Simulation summary

crystal	case	method	remark	result
C dangling bond (backed by three Si) with added OH near the interface of SiO2 on the polar faces of 4H-SiC	1.0 Å into the 4H-SiC from interface 2, the C face, (000-1), of 4H-SiC against SiO2	hybrid DFT (HSE06)	one site in one model; the site was built around H, so may be tight; a lower structure may be missing; not checked against measurements	passivation reaction energy (negative if exothermic) exchanging atoms with O2 molecules and H2 molecules (Fermi level at mid-gap of 4H-SiC) -2.61 eV; passivation reaction energy (negative if exothermic) from H2O, releasing 1/2 H2 (Fermi level at mid-gap of 4H-SiC) 0.00 eV
a Si dangling bond (backed by two O and one Ge) with added OH near the interface of SiO2 on Ge(001)	1.1 Å into the amorphous SiO2 from interface 2	hybrid DFT (HSE06)	one site in one model; the site was built around H, so may be tight; a lower structure may be missing; not checked against measurements	passivation reaction energy (negative if exothermic) exchanging atoms with O2 molecules and H2 molecules (Fermi level at mid-gap of Ge) -4.22 eV; passivation energy with H2O, releasing 1/2 H2 (negative if exothermic, Fermi level at Ge midgap) -1.61 eV